crystal  case  theory  remark  result
amorphous phase of In-Ga-Zn-O with 1:4:1 cation stoichiometry  O atom (bonded to 1 In and 2 Ga; 3.55 Å from the defect) at an O vacancy with one H 2.6 Å away (charge -1; as H on metal; the missing O was bonded to 1 In and 2 Ga; the metals nearest to the vacant site are Ga at 1.4 Å, In at 1.9 Å, Ga at 2.1 Å, Zn at 3.1 Å and Ga at 3.4 Å)  LAK on r2SCAN geometries  such values missed their lab check; a learned potential made the glass; metals trap two of the electrons, and in HSE06 such forms are almost never as stable as charge +1  ¹⁷O QCC (C_Q) 5.08 MHz
amorphous In-Ga-Zn oxide (In:Ga:Zn = 3:2:1)  O atom (bonded to 2 In, 1 Ga and 1 Zn; 3.79 Å from the defect) at interstitial H (charge +1; as a hydroxyl; nearest metals Zn at 2.4 Å, In at 2.5 Å, Zn at 2.5 Å, Ga at 2.6 Å and Zn at 2.7 Å)  LAK on r2SCAN geometries  such values missed their lab check; a learned potential made the glass  ¹⁷O QCC (C_Q) -2.91 MHz
amorphous phase of In-Ga-Zn-O with 5:1:6 cation stoichiometry  O atom (bonded to 2 In and 1 Zn at 1.94 to 2.11 Å), defect-free, melt-quenched sample 6  r²SCAN  such values missed their lab check; a learned potential made the glass  ¹⁷O QCC (C_Q) 4.17 MHz; η (EFG) 0.70
amorphous phase of In-Ga-Zn-O with 1:1:2 cation stoichiometry  O atom (bonded to 2 In and 2 Zn at 1.97 to 2.16 Å), defect-free, melt-quenched sample 7  HSE06 on r2SCAN geometries  such values missed their lab check; a learned potential made the glass; the sign means little, as η is near 1  ¹⁷O QCC (C_Q) -3.26 MHz